DFT results

Compound & System & Theory & Remark & Change in band position relative to the Fermi level in cation plane 7 on introducing the defect [eV] & Change in band position relative to the Fermi level in cation plane 8 on introducing the defect [eV] \\
\hline
short-circuited W(110)/Hf$_{0.5}$Zr$_{0.5}$O$_2$(001)/W(110) capacitor with a polar Pca2_1 film & thickness 8 cation planes, ordered alloy, bcc W electrodes strained onto the film, abrupt single-domain, P with respect to cubic fluorite, polarized bottom→top, an extra O atom sitting between cation planes 3 and 4 counted from the bottom, one per 79 Å², no net cell charge, planes counted from the interface the polarization points away from & r²SCAN+rVV10 & not checked against measurements & 0.00 & 0.00 \\
a shorted capacitor of wurtzite Al0.67Sc0.33N (0001) between Pt(111) electrodes & 8 cation planes thick, ordered alloy with zigzag chains of the rarer cation, fcc Pt strained to fit the film, abrupt single-domain model, polarized from bottom to top, with one N vacancy in the layer of cation plane 7 from the bottom, one per 55 Å², neutral cell, planes counted from the interface that the polarization points away from & r²SCAN+rVV10 & not checked against measurements & -0.67 & -0.26 \\
WSi$_2$(110)/wz-AlN(0001)/WSi$_2$(110) stack in short circuit & 8 cation planes thick, tetragonal WSi2 strained to fit the film, abrupt single-domain model, polarized from bottom to top, with one N moved from the film's outermost layer into the electrode at the bottom interface, one per 75 Å², neutral cell, planes counted from the interface that the polarization points away from & r²SCAN+rVV10 & not checked against measurements; an electrode reconstructed & -0.04 & -0.03 \\
short-circuited Rh(110)/HfO$_2$(001)/Rh(110) capacitor with a polar Pca2_1 film & 8 cation planes thick, fcc Rh strained to fit the film, abrupt single-domain model, polarization counted from cubic fluorite, polarized from bottom to top, with one O moved from the film's outermost layer into the electrode at the bottom interface, one per 79 Å², neutral cell, planes counted from the interface that the polarization points away from & r²SCAN+rVV10 & not checked against measurements & -0.03 & -0.01 \\
short-circuited Mo(110)/Hf$_{0.5}$Zr$_{0.5}$O$_2$(001)/Mo(110) capacitor with a polar Pca2_1 film & thickness 8 cation planes, ordered alloy, bcc Mo electrodes strained onto the film, abrupt single-domain, P with respect to cubic fluorite, polarized bottom→top, an extra O atom sitting between cation planes 6 and 7 counted from the bottom, one per 79 Å², no net cell charge, planes counted from the interface the polarization points away from & r²SCAN+rVV10 & not checked against measurements & 0.29 & -0.05 \\